Simulation summary

LDA gives VFe2Al in Fm-3m a density of states within about 0.4 eV of the Fermi level of 0.344 states/eV per atom. RPBE gives AlInB2Sb4 in P-4m2 (1 + 1 superlattice) a density of states within about 0.4 eV of the Fermi level of 0.116 states/eV per atom. WC gives tetragonal FePdNiPt in P4/mmm (2 + 2 superlattice) a net moment of 1.13 μB/atom. PBEsol gives rock salt titanium mononitride a lattice constant a of 4.204 Å, a density of 5.532 g/cm³, a mean distance to the nearest neighbour of 2.102 Å and a mean distance from Ti to its 6 nearest neighbours of 2.102 Å. As measured, TiN (Fm-3m) has a = 4.23 Å and a density of 5.43 g/cm³ (face-centred cubic). PET-OMat-S (machine-learned potential) predicts that tetragonal Mn6AgZnN2 in P4/mmm has a volume of 12.0 Å³/atom. r2SCAN gives a freestanding sheet of PtSSe (remark: doubtful) an ionization energy of 6.64 eV. PBE+D3 predicts that a sheet of Bi2SeTe2 (two layers, turned 180°, Te over Se) (remark: doubtful) has an ionization energy of 5.05 eV. PBEsol gives monoclinic PdRuCo8 in P2/c (2 + 2 superlattice) a net moment of 1.32 μB/atom. PBE+D3(BJ) predicts that a freestanding sheet of Bi2Te3 (bismuth(III) telluride) (two layers, turned 180°, Te over Te) has a computed smallest direct gap of 0.944 eV. HSE06@PBE gives a freestanding sheet of ordered In0.5Ga0.5S (two layers, parallel, S over S) (remark: doubtful) an electron affinity of 3.91 eV. revPBE+D3(BJ) gives NaLiMgGeO4 in C2/m (2 + 2 superlattice) (remark: doubtful: it includes the strain energy of another functional's geometry) an energy of formation of -2.12 eV/atom. rev-vdW-DF2 gives a freestanding sheet of ordered GaTe0.5Se0.5 (two layers, turned 180°, Te over a hollow) (remark: doubtful) an electron affinity of 4.85 eV. PET-MAD-S 1.6 (machine-learned potential) predicts that rhombohedral HfSnH4 in R-3m has an energy of formation of 0.06 eV/atom. PET-OMat-S (machine-learned potential) gives trigonal ZnMnSeS in P3m1 (2 + 2 superlattice) a volume of 23.0 Å³/atom. LDA gives Th2Sn3Bi3 in R-3m (2 + 2 superlattice) (remark: doubtful: it includes the strain energy of another functional's geometry) an energy of formation of -0.44 eV/atom. LDA gives tetragonal SnPb in P4/mmm (1 + 1 superlattice) (remark: doubtful: the k-mesh, or the interpolation on it, may be too coarse) a density of states within about 0.4 eV of the Fermi level of 0.502 states/eV per atom. WC gives monoclinic SnGeSi2O8 in Pm (1 + 1 superlattice) a mean electron mass of 0.33 m_e. HSE06@PBE predicts that a freestanding sheet of InGaSSe (two layers, turned 180°, Se over Ga) (remark: doubtful) has an electron affinity of 4.42 eV. WC gives dhcp aluminium a density of states within about 0.4 eV of the Fermi level of 0.417 states/eV per atom. SevenNet-l3i5 (machine-learned potential) gives rhombohedral KLiTaNbO6 in R3 (1 + 1 superlattice) (remark: doubtful) an energy of formation of -2.53 eV/atom. LDA predicts that monoclinic Ag4CoCuSn2 in Pm (2 + 2 superlattice) (remark: doubtful: it includes the strain energy of another functional's geometry) has an energy of formation of 0.09 eV/atom. PBE gives tetragonal Hf2N (dihafnium nitride) in P42/mnm an energy of formation of -1.23 eV/atom. r2SCAN predicts that cubic perovskite lanthanum aluminum oxide (remark: doubtful) has a hole mass (harmonic mean over directions) of 0.903 m_e. PET-OMAD-S+D3(BJ) (machine-learned potential) predicts that TiPtSi in F-43m has a volume of 16.1 Å³/atom.